DFT results

Crystal; Space group; Case; Method; Remark; Result
Hf2ZrTiSi4; No. 6; -4.5% strain applied along the [100] axis; DFT (r2SCAN); -; "DOS within ~0.2 eV of EF 0.227 states/eV per atom; strain-induced change in total energy 32.04 meV/atom; uniaxial stress σ (positive in tension) -13.71 GPa"
Pd2CuSn; P4/mmm; at 4 GPa; hybrid DFT (HSE06); -; "DOS within ~0.2 eV of EF 0.285 states/eV per atom; mean Fermi velocity ⟨vF⟩ 9.371 10⁵ m/s"
MoFe3; No. 63; -; HLE17; doubtful; "DOS within ~0.2 eV of EF 0.933 states/eV per atom; electron spin polarization in an energy window around EF 23.62 %; largest atomic spin magnetic moment 2.678 μB"
Hf2V3Rh; No. 166; -; vdW-DF2; -; DOS within ~0.2 eV of EF 0.767 states/eV per atom